Calculated properties

Q: What does PET-OMAD-S (machine-learned potential) give for Nb6AlAu (Pm-3)?
A: The bulk modulus B is 155 GPa.

Task: estimate the PET-OMat-S (machine-learned potential) result for Cs2RbRhO6 (Fm-3m).
Answer: bulk modulus B 28 GPa

Q: What does PBEsol give for Ca2CdO3 (P-3m1) (using the Ca2MgO3 cell parameters)?
A: The bulk modulus B is 187 GPa.

Task: estimate the PBEsol result for Zr2CoNiSb2 (P-4m2).
Answer: bulk modulus B 143 GPa

Q: What does r2SCAN give for V2MoGe6 (C222)?
A: The bulk modulus B is 157 GPa.

Q: What does SevenNet-l3i5 (machine-learned potential) give for zinc metagermanate (R32)?
A: The bulk modulus B is 180 GPa.

Q: What does PBEsol give for ScIn3N4 (Pm-3m)?
A: The bulk modulus B is 186 GPa.

Task: estimate the PET-OMAD-S (machine-learned potential) result for Sc5In4Ga (P4/mmm).
Answer: bulk modulus B 71 GPa

Task: estimate the SevenNet-0 (machine-learned potential) result for BaCa2Ga4 (Immm).
Answer: bulk modulus B 33 GPa

Task: estimate the r2SCAN result for HfZr7C4P (R3m).
Answer: bulk modulus B 137 GPa

Task: estimate the PET-OMAD-S (machine-learned potential) result for Pt4In3Tl (Fmmm) (remark: doubtful: it relaxed to a cell whose proportions differ from the given one's by over 8%).
Answer: bulk modulus B 138 GPa

Task: estimate the r2SCAN result for Mg2Y3Al (P-3m1) (using the Mg2Y3In cell parameters).
Answer: bulk modulus B 45 GPa